DFT results

- orthorhombic AlMg (Pmma): DFT (LDA) electronic density of states near the Fermi level (within about 0.4 eV) 0.391 states/eV per atom, mixing energy relative to Mg and Al in the P63/mmc structure -10.33 meV/atom